DFT results

formula & symmetry & system & method & average nearest-neighbor distance [Å] & distance between the top and bottom atomic planes of the slab [Å] & separation of the closest pair of atoms [Å] \\
\hline
Co1 Ni2 Zn1 & #166 & (11-20)-oriented surface, 5.0-Å-thick slab & GGA-PBEsol & 2.378 & 4.139 & 2.308 \\